First-principles data

At the r2SCAN+D3(BJ) level, CBr3F (Pnma) (at 6 GPa) shows a volume of 20.0 Å³/atom.